DFT (r2SCAN) run on Ba2Ru2Cu4P5 [P4/mmm] finished: G-modulus = 45 GPa, Young's modulus of elasticity = 116 GPa
r2SCAN+rVV10 run on Al₂InSb₃ [P4̄m2, no. 115] finished: formation energy = -0.22 eV atom⁻¹
r2SCAN+rVV10 run on Bi₁₅F₃₂O₈Tl [P1, no. 1], (111̄) surface plane finished: surface energy per unit area = 0.56 J/m2
r2SCAN+U run on Fe2O3 [Pna21] finished: mass density = 4.97 g/cc, energy relative to the most stable decomposition products = 34 meV atom⁻¹ [observed: Fe2O3 (R-3c): density 5.1 g/cm³ (293 K)]
hybrid DFT (HSE06) run on magnesium hexafluorostannate [R3̄, no. 148] finished: calculated bandgap = 7.82 eV
r2SCAN+rVV10 run on BeSO4 [R32] finished: mass density = 1.95 g/cc, energy relative to the most stable decomposition products = 56 meV atom⁻¹, E_coh = 5.02 eV atom⁻¹ [observed: BeSO4 (tetragonal, I-4): density 2.443 g/cm³ (298 K)]
r2SCAN+rVV10 run on As₂BaZn [Pnma, no. 62] finished: calculated bandgap = 0.00 eV
DD-r2SCANH with spin-orbit coupling run on Al₇P₅Se₃ [P3m1, no. 156] finished: energy by which the lowest direct gap exceeds the band gap with the DD-r2SCANH functional = 0.03 eV
r2SCAN+rVV10 run on Rb₃Se₄V [Pnma, no. 62], (101) surface plane finished: surface energy per unit area = 0.33 J/m2
DFT (r2SCAN) run on Ir₂₂Nb₇Zn₇ [C2/m, no. 12] finished: mass density = 16.78 g/cc, energy relative to the most stable decomposition products = 60 meV atom⁻¹, E_coh = 6.41 eV atom⁻¹, DOS at E_F = 0.36 per eV per atom
DFT (r2SCAN) run on InPbPt [F4̄3m, no. 216] finished: B_0 = 88 GPa
hybrid DFT (HSE06) run on Na2BiNbO6 [R3] finished: calculated minimum direct band gap = 2.96 eV
hybrid DFT (HSE06) run on As₂Mg₄Te [I4̄m2, no. 119] finished: calculated minimum direct band gap = 2.08 eV
DFT (r2SCAN) run on MgGaAlSnN4 [I-4] finished: B_0 = 168 GPa
r2SCAN+U run on O₁₂TiV₄ [P2₁3, no. 198] finished: volume per atom = 15.7 Å3/atom
DD-r2SCANH with spin-orbit coupling run on HfTiO4 [I41/amd] finished: calculated bandgap = 6.10 eV [observed: HfTiO4 (orthorhombic, Pbcn): optical gap 3.42 eV (nanostructure, nanocrystalline sputtered film, allowed indirect transition, optical transmission)]